First-principles data

Calculations on the YPdCd2 (1 1 3) surface in No. 63 with DFT (r2SCAN) yield an E_surf of 1.15 J/m².
Calculations on the (10-1) surface of CaTm2Se4 in P2/m with DFT (r2SCAN) yield an E_surf of 0.53 J/m².
With vdW-DF3-opt2, we obtain for the (0001) surface of 1T-SiTe2 in P-3m1 an E_surf of 0.18 J/m².
With r²SCAN+rVV10, we obtain for the (130) surface of Sillén-type BaBiO2Br in Cmcm an E_surf of 0.51 J/m².
With DFT (r2SCAN), we obtain for the Cs24Pr7LuO24 (1 1 -2) surface in No. 8 (remark: perhaps lowered by a distortion) an E_surf of 0.22 J/m².
Calculations on the RhIrO4 (0 1 0) surface in No. 65 with DFT (r2SCAN) yield an E_surf of 1.43 J/m².
Calculations on the La2Te2S (0 1 3) surface in No. 62 with r²SCAN+rVV10 yield an E_surf of 0.69 J/m².
With DFT (r2SCAN), we obtain for the In5As3Se3 (1 3 2) surface in No. 25 an E_surf of 0.51 J/m².
With DFT (r2SCAN), we obtain for the NaLiBi2 (1 0 0) surface in No. 123 an E_surf of 0.38 J/m².
Calculations on the Li3LaPt2 (10-10) surface in No. 191 with DFT (r2SCAN) yield an E_surf of 0.88 J/m².
With DFT (r2SCAN), we obtain for the HoAu2Zn9 (3 2 1) surface in No. 141 an E_surf of 1.22 J/m².
With r²SCAN+rVV10, we obtain for the Ag2ZnGeTeS3 (1 1 0) surface in No. 8 an E_surf of 0.51 J/m².